L12 NiPd3 | SevenNet-0 (machine-learned potential) | GH: 57.90 GPa | isotropic Young's modulus in the Voigt–Reuss–Hill (VRH) scheme: 157.8 GPa | C11: 225.9 GPa | C12: 174.2 GPa | C44: 98.49 GPa | Poisson's ratio (Voigt–Reuss–Hill average): 0.363
Co2 Ge1 Ni2 Si1 [P-6m2, no. 187] | PET-OMat-S (machine-learned potential) | GH: 39.89 GPa | isotropic Young's modulus in the Voigt–Reuss–Hill (VRH) scheme: 112.2 GPa | C11: 288.5 GPa | C12: 235.8 GPa | C13: 111.3 GPa | C33: 324.2 GPa